{"compound": "BaErCuSe3", "space_group": "Cmcm", "method": "r²SCAN", "volume [Å³/atom]": 25.5}
{"compound": "monoclinic lithium zinc aluminum oxide (Li2ZnAl2O5)", "space_group": "C2/m, no. 12", "method": "r²SCAN", "theoretical band gap [eV]": 4.87}
{"compound": "rhombohedral thallium bismuth copper selenide (TlBi2CuSe4)", "space_group": "R3m, no. 160", "method": "HSE06", "theoretical band gap [eV]": 0.67}
{"compound": "triclinic Tl2AlTeI3", "space_group": "P-1, no. 2", "method": "G0W0 from r2SCAN", "theoretical band gap by G0W0 [eV]": 3.01}
{"compound": "tetragonal GeAs", "method": "r²SCAN", "volume [Å³/atom]": 20.4}
{"compound": "rhombohedral aluminum vanadium oxide (AlVO4)", "space_group": "R32, no. 155", "method": "r2SCAN+rVV10", "density [g/cm³]": 2.07, "energy above competing phases [meV/atom]": 114, "cohesive energy [eV/atom]": 6.12}
{"compound": "MoSe2 containing 10^19.3 Nb atoms/cm³, grown at 800 °C and anion richness 0.3 (0 = anion-poor, 1 = anion-rich)", "method": "VASP (PBEsol)", "remark": "in holes, at the solubility limit", "log10 of the doping limit per cm³": 20.92}
{"compound": "tetragonal uranium tungsten oxide (UWO6)", "space_group": "P4, no. 75", "method": "r2SCAN+D4", "formation energy [eV/atom]": -2.76}
{"compound": "orthorhombic intermetallic LaNiGa", "space_group": "Pnma, no. 62", "method": "r²SCAN", "density [g/cm³]": 7.56, "energy above competing phases [meV/atom]": 41, "cohesive energy [eV/atom]": 4.38, "states at Fermi level [per eV per atom]": 0.62}
{"compound": "trigonal zirconium molybdenum oxide (ZrMo2O8)", "space_group": "P-3m1, no. 164", "system": "(0001) surface plane", "method": "band alignment in G0W0 (on r2SCAN's bands)", "ionisation energy by G0W0 [eV]": 10.21, "electron affinity by G0W0 at the most stable face [eV]": 4.88}
{"compound": "calcium–oxygen complex in AlN", "method": "VASP (PBE+U)", "level above the valence edge [eV]": 0.7051, "log10 of the hole capture coefficient [cm³/s]": -7.51, "radiative electron capture coefficient [10⁻¹³ cm³/s]": 2.32}
{"compound": "20 µm thick 2H-C with a doping concentration of 4×10¹⁵ cm⁻³", "method": "Quantum ESPRESSO (PBE)", "breakdown voltage [V]": 3960, "field at which electrons ionise 10⁴ times per cm [MV/cm]": 7.32, "holes' ionisation threshold [eV]": 6.40}